Calculations on Pb2CuIn3S7 (Cm) with DFT (r2SCAN) yield a V/N of 22.4 Å³ per atom.